Calculated properties

DFT-HSE06 predicts that Pd on Si's site next to interstitial H in diamond cubic Si (Fd-3m) (in its lowest form at each charge) (remark: it may have changed its form) has a change in defect formation energy at -2% biaxial strain in the (001) plane, most favorable orientation, charge state +1, Fermi level at the VBM of -66 meV.

DFT-HSE06 predicts that Te on P's site next to a vacancy of Ga in zinc-blende GaP (F-43m) (in its lowest form at each charge) (remark: the spin is unsure; it may have changed its form; not checked against measurements) has a ΔE_f at -2% biaxial strain in the (001) plane, lowest-energy defect orientation, q = 0 of -80 meV.